| Formula | Symmetry | System | Method | Result |
|---|---|---|---|---|
| ScCoFeGe2 | I-4m2 | (100) surface, 3.9 Å film | HISS | computed electronic band gap 0.00 eV |
| cubic MgYPdAu (110) | F-43m, No. 216 | 4.8 Å thin film | HSE06 | average DOS within approximately ±0.2 eV of the Fermi level 0.432 states/eV per atom |